{"compound": "Al2TeS4", "space_group": "No. 87", "method": "DFT-r2SCAN", "modulus of rigidity (G) [GPa]": 23.2, "Young's modulus E [GPa]": 51.9, "Poisson's ratio (μ)": 0.12, "calculated density [g/cc]": 3.07, "bulk modulus [GPa]": 19.5, "elastic anisotropy index Aᵁ": 1.0}
{"compound": "Cr2Pd6Pt", "space_group": "Fmmm", "method": "DFT-r2SCAN", "net spin moment [μB/atom]": 0.00}
{"compound": "PdS2", "space_group": "No. 12", "method": "r2SCAN+rVV10", "mean Pd Bader volume [Å³]": 17.3, "mean S Bader volume [Å³]": 19.6}
{"compound": "GaRhMoO6", "space_group": "No. 102", "method": "r2SCAN shifted to the HSE06 gap", "theoretical onset–gap separation (E_onset − E_gap) [eV]": 0.09, "direct absorption onset at α = 10 μm⁻¹ [eV]": 2.18, "direct contribution to the absorption coefficient at 589 nm [per μm]": 6.1, "η_max of an ideal 0.5 μm thick solar cell (direct transitions only) [%]": 28.8}